Computed values

When tetragonal ordered Sc<sub>0.5</sub>Ga<sub>0.25</sub>Al<sub>0.25</sub>N [I-4] is calculated with evGW0@r2SCAN, the calculated minimum direct energy gap is 4.329 eV.